r²SCAN with a full core hole gives an O atom (neighbours Ga at 1.88 Å (which has 4 O), Ga at 1.91 Å (4 O), Ga at 1.96 Å (5 O)) in In-Ga-Zn oxide (amorphous, 1:3:2 metal atomic ratio) (defect-free, quenched sample 4, 1 eV broadening, energy scale calibrated to ZnO's measured peak) (remark: not checked against measurements; a learned potential made the glass) a peak cross-section of the O K-edge absorption (1st of 3 peaks) of 0.98 Mb, a peak cross-section of the O K-edge absorption (2nd of 3 peaks) of 1.15 Mb and a peak cross-section of the O K-edge absorption (3rd of 3 peaks) of 0.37 Mb.

B2GP-PLYP-D3(BJ)//ωB97X-D3(BJ) predicts that the gas-phase dissociative ionization e⁻ + GaBr3(py) → GaBr2(py)⁺ + Br + 2 e⁻ (py: pyridine) (remark: not checked against measurements) has a thermochemical threshold energy at 0 K of 9.77 eV.